Computed values

| compound | space group | system | theory | remark | hole effective mass (harmonic mean over directions) [m₀] |
|---|---|---|---|---|---|
| thallous nitrite | P3₁21, no. 152 | +2.4% biaxial strain in the (0001) plane | DFT-r2SCAN | doubtful | 1.820 |